Simulation summary

Crystal & System & Theory & Remark & Elastic tensor component C$_{44}$ [GPa] & Elastic tensor component C$_{55}$ [GPa] & Elastic tensor component C$_{66}$ [GPa] \\
\hline
polar orthorhombic (Pca21) Hf0.5Zr0.5O2 with Al on 6.25% of the cation sites and Ta on 6.25% of the cation sites & (001) film at -2% biaxial strain, one quasi-random Hf14Zr14Al2Ta2O64 cell, single domain, axis 1 the long one and 3 along the polarization as counted from fluorite & r²SCAN & not checked against measurements & 92 & 93 & 130 \\
Hf$_{0.5}$Zr$_{0.5}$O$_{2}$:Yb (Pca2₁, 6.25% cation-site substitution, 1.56% of O sites vacant for charge balance) & at zero stress, single quasirandom Hf$_{15}$Zr$_{15}$Yb$_{2}$O$_{63}$ supercell without domain walls, tensor axes: 1 long axis, 3 along P (P = 0 in fluorite) & GGA-PBEsol & not checked against measurements & 81 & 78 & 113 \\
La,Si-codoped polar orthorhombic (Pca2_1) Hf$_{0.5}$Zr$_{0.5}$O$_{2}$ with La on 6.25% and Si on 3.12% of the cation sites and compensating vacancies on 1.56% of the O sites & at zero stress, single quasirandom Zr$_{15}$Hf$_{14}$La$_{2}$SiO$_{63}$ supercell without domain walls, tensor axes: 1 long axis, 3 along P (P = 0 in fluorite) & DFT-LDA & not checked against measurements & 78 & 73 & 107 \\
Hf$_{0.5}$Zr$_{0.5}$O$_{2}$:Ti (Pca2₁, Ti on 6.25% of cation sites) & (111)-oriented film, ε = 0% (biaxial), one Hf$_{15}$Zr$_{15}$Ti$_{2}$O$_{64}$ special quasirandom structure, monodomain, x1 along the long cell axis, x3 along P referenced to fluorite & r²SCAN & not checked against measurements & 87 & 74 & 121 \\
Ga/F co-substituted polar orthorhombic ZrO$_{2}$, Ga at 3.12% of the cation sublattice and F at 1.56% of the anion sublattice & at zero stress, single quasirandom Zr$_{31}$GaO$_{63}$F supercell without domain walls, tensor axes: 1 long axis, 3 along P (P = 0 in fluorite) & HSE & not checked against measurements & 84 & 74 & 114 \\
polar orthorhombic (Pca21) HfO2 with Ti on 6.25% of the cation sites & (111) film at +2% biaxial strain, one quasi-random Hf30Ti2O64 cell, single domain, axis 1 the long one and 3 along the polarization as counted from fluorite & r²SCAN & not checked against measurements & 86 & 47 & 105 \\
HfO$_{2}$:Tb (Pca2₁, 12.5% cation-site substitution, 3.12% of O sites vacant for charge balance) & at zero stress, single quasirandom Hf$_{28}$Tb$_{4}$O$_{62}$ supercell without domain walls, tensor axes: 1 long axis, 3 along P (P = 0 in fluorite) & r2SCAN+rVV10 & not checked against measurements & 80 & 59 & 106 \\
HfO$_{2}$:Sn (Pca2₁, Sn on 6.25% of cation sites) & (001)-oriented film, ε = -2% (biaxial), one Hf$_{30}$Sn$_{2}$O$_{64}$ special quasirandom structure, monodomain, x1 along the long cell axis, x3 along P referenced to fluorite & r2SCAN+rVV10 & not checked against measurements & 104 & 108 & 159 \\
ZrO$_{2}$:(La,Ta) in the polar Pca2₁ phase, on 12.5% and 12.5% of cation sites respectively & at zero stress, single quasirandom Zr$_{24}$La$_{4}$Ta$_{4}$O$_{64}$ supercell without domain walls, tensor axes: 1 long axis, 3 along P (P = 0 in fluorite) & r²SCAN & not checked against measurements; the polar phase is strongly distorted & 64 & 14 & 52 \\
polar orthorhombic (Pca21) Hf0.5Zr0.5O2 with Mg on 3.12% of the cation sites and compensating vacancies on 1.56% of the O sites & (111) film at -3% biaxial strain, one quasi-random Zr16Hf15MgO63 cell, single domain, axis 1 the long one and 3 along the polarization as counted from fluorite & DFT-LDA & not checked against measurements & 86 & 95 & 130 \\
ZrO$_{2}$:Mg (Pca2₁, 3.12% cation-site substitution, 1.56% of O sites vacant for charge balance) & (111)-oriented film, ε = -2% (biaxial), one Zr$_{31}$MgO$_{63}$ special quasirandom structure, monodomain, x1 along the long cell axis, x3 along P referenced to fluorite & r²SCAN & not checked against measurements & 83 & 83 & 118 \\
polar orthorhombic (Pca21) ZrO2 with Y on 6.25% of the cation sites and Ta on 6.25% of the cation sites & stress-free, one quasi-random Zr28Y2Ta2O64 cell, single domain, axis 1 the long one and 3 along the polarization as counted from fluorite & GGA-PBEsol & not checked against measurements & 80 & 82 & 118 \\
polar orthorhombic (Pca21) Hf0.5Zr0.5O2 with Sr on 3.12% of the cation sites and compensating vacancies on 1.56% of the O sites & (111) film at +3% biaxial strain, one quasi-random Zr16Hf15SrO63 cell, single domain, axis 1 the long one and 3 along the polarization as counted from fluorite & r²SCAN & not checked against measurements & 66 & 20 & 72 \\
HfO$_{2}$:Te (Pca2₁, Te on 12.5% of cation sites) & at zero stress, single quasirandom Hf$_{28}$Te$_{4}$O$_{64}$ supercell without domain walls, tensor axes: 1 long axis, 3 along P (P = 0 in fluorite) & GGA-PBEsol & not checked against measurements & 90 & 91 & 115 \\
polar orthorhombic (Pca21) ZrO2 with In on 6.25% of the cation sites and compensating vacancies on 1.56% of the O sites & stress-free, one quasi-random Zr30In2O63 cell, single domain, axis 1 the long one and 3 along the polarization as counted from fluorite & r2SCAN+rVV10 & not checked against measurements & 81 & 79 & 112 \\
ZrO$_{2}$:Sb (Pca2₁, 12.5% cation-site substitution, 3.12% of O sites vacant for charge balance) & at zero stress, single quasirandom Zr$_{28}$Sb$_{4}$O$_{62}$ supercell without domain walls, tensor axes: 1 long axis, 3 along P (P = 0 in fluorite) & r²SCAN & not checked against measurements & 67 & 29 & 69 \\
polar orthorhombic (Pca21) HfO2 with Y on 12.5% of the cation sites and compensating vacancies on 3.12% of the O sites & (001) film at 0% biaxial strain, one quasi-random Hf28Y4O62 cell, single domain, axis 1 the long one and 3 along the polarization as counted from fluorite & DFT-LDA & not checked against measurements & 77 & 67 & 106 \\
polar orthorhombic (Pca2_1) ZrO$_{2}$, Ca on 3.12% of cation sites, compensating O vacancies on 1.56% of O sites, uncompensated O vacancies on 3.12% of O sites & at zero stress, single quasirandom Zr$_{31}$CaO$_{61}$ supercell without domain walls, tensor axes: 1 long axis, 3 along P (P = 0 in fluorite) & GGA-PBEsol & not checked against measurements & 74 & 73 & 104 \\
HfO$_{2}$:(Sc,Ta) in the polar Pca2₁ phase, on 6.25% and 6.25% of cation sites respectively & at zero stress, single quasirandom Hf$_{28}$Sc$_{2}$Ta$_{2}$O$_{64}$ supercell without domain walls, tensor axes: 1 long axis, 3 along P (P = 0 in fluorite) & r²SCAN & not checked against measurements & 95 & 91 & 134 \\
Gd,Ce-codoped polar orthorhombic (Pca2_1) Hf$_{0.5}$Zr$_{0.5}$O$_{2}$ with Gd on 12.5% and Ce on 6.25% of the cation sites and compensating vacancies on 3.12% of the O sites & at zero stress, single quasirandom Hf$_{13}$Zr$_{13}$Gd$_{4}$Ce$_{2}$O$_{62}$ supercell without domain walls, tensor axes: 1 long axis, 3 along P (P = 0 in fluorite) & r2SCAN+rVV10 & not checked against measurements; the polar phase is strongly distorted; a more distorted form of the stress-free polar phase is lower & 70 & 56 & 72 \\
ZrO$_{2}$:C (Pca2₁, C on 3.12% of cation sites) & at zero stress, single quasirandom Zr$_{31}$CO$_{64}$ supercell without domain walls, tensor axes: 1 long axis, 3 along P (P = 0 in fluorite) & DFT-LDA & not checked against measurements & 79 & 85 & 117 \\
Hf$_{0.5}$Zr$_{0.5}$O$_{2}$:Si (Pca2₁, Si on 9.38% of cation sites) & at zero stress, single quasirandom Zr$_{15}$Hf$_{14}$Si$_{3}$O$_{64}$ supercell without domain walls, tensor axes: 1 long axis, 3 along P (P = 0 in fluorite) & r2SCAN+rVV10 & not checked against measurements & 72 & 45 & 90 \\
polar orthorhombic (Pca21) ZrO2 with Co on 3.12% of the cation sites and compensating vacancies on 1.56% of the O sites & stress-free, one quasi-random Zr31CoO63 cell, single domain, axis 1 the long one and 3 along the polarization as counted from fluorite & GGA-PBEsol & not checked against measurements & 75 & 73 & 109 \\
polar orthorhombic (Pca21) Hf0.5Zr0.5O2 with Nb on 12.5% of the cation sites and N on 6.25% of the anion sites & stress-free, one quasi-random Hf14Zr14Nb4O60N4 cell, single domain, axis 1 the long one and 3 along the polarization as counted from fluorite & DFT-LDA & not checked against measurements & 90 & 96 & 135 \\
ZrO$_{2}$:Lu (Pca2₁, 12.5% cation-site substitution, 3.12% of O sites vacant for charge balance) & at zero stress, single quasirandom Zr$_{28}$Lu$_{4}$O$_{62}$ supercell without domain walls, tensor axes: 1 long axis, 3 along P (P = 0 in fluorite) & r²SCAN & not checked against measurements & 56 & 59 & 94 \\
Gd,Sc-codoped polar orthorhombic (Pca2_1) HfO$_{2}$ with Gd on 6.25% and Sc on 6.25% of the cation sites and compensating vacancies on 3.12% of the O sites & at zero stress, single quasirandom Hf$_{28}$Gd$_{2}$Sc$_{2}$O$_{62}$ supercell without domain walls, tensor axes: 1 long axis, 3 along P (P = 0 in fluorite) & GGA-PBEsol & not checked against measurements & 77 & 73 & 105 \\
polar orthorhombic (Pca21) HfO2 with Cr on 6.25% of the cation sites and compensating vacancies on 1.56% of the O sites & stress-free, one quasi-random Hf30Cr2O63 cell, single domain, axis 1 the long one and 3 along the polarization as counted from fluorite & GGA-PBEsol & not checked against measurements & 86 & 78 & 123 \\
Hf$_{0.5}$Zr$_{0.5}$O$_{2}$:Mn (Pca2₁, 6.25% cation-site substitution, 3.12% of O sites vacant for charge balance) & at zero stress, single quasirandom Hf$_{15}$Zr$_{15}$Mn$_{2}$O$_{62}$ supercell without domain walls, tensor axes: 1 long axis, 3 along P (P = 0 in fluorite) & HSE & not checked against measurements & 81 & 72 & 107 \\
polar orthorhombic (Pca21) HfO2 with La on 6.25% of the cation sites and Ta on 6.25% of the cation sites & (001) film at 0% biaxial strain, one quasi-random Hf28La2Ta2O64 cell, single domain, axis 1 the long one and 3 along the polarization as counted from fluorite & GGA-PBEsol & not checked against measurements & 86 & 83 & 122 \\
ferroelectric Pca21-phase HfO$_{2}$ with uncompensated V_O (1.56% of O sites) & cell and ions relaxed to zero stress, Hf$_{32}$O$_{63}$ cell, single-domain state, 1 along the long axis, 3 along P measured from the fluorite phase & DFT-LDA & not checked against measurements & 96 & 102 & 144 \\
polar orthorhombic (Pca21) HfO2 with Sc on 3.12% of the cation sites and Nb on 3.12% of the cation sites & stress-free, one quasi-random Hf30ScNbO64 cell, single domain, axis 1 the long one and 3 along the polarization as counted from fluorite & r²SCAN & not checked against measurements & 95 & 92 & 135 \\
Hf$_{0.5}$Zr$_{0.5}$O$_{2}$:Sr (Pca2₁, 6.25% cation-site substitution, 3.12% of O sites vacant for charge balance) & (111)-oriented film, ε = -2% (biaxial), one Hf$_{15}$Zr$_{15}$Sr$_{2}$O$_{62}$ special quasirandom structure, monodomain, x1 along the long cell axis, x3 along P referenced to fluorite & GGA-PBEsol & not checked against measurements & 75 & 71 & 91 \\